Calculated properties

Within MS2, Ni₃PtSi₄ (nickel platinum silicide) in Pm (under uniaxial strain of +2.4% in the [001] direction) is found to have a density of states within about 0.2 eV of the Fermi level of 0.312 states/eV per atom.
WTiSi₂ (tungsten titanium silicide) in Pmm2 was studied in r²SCAN, where its density of states within about 0.2 eV of the Fermi level equals 0.369 states/eV per atom and its mean Fermi velocity equals 6.431 10⁵ m/s.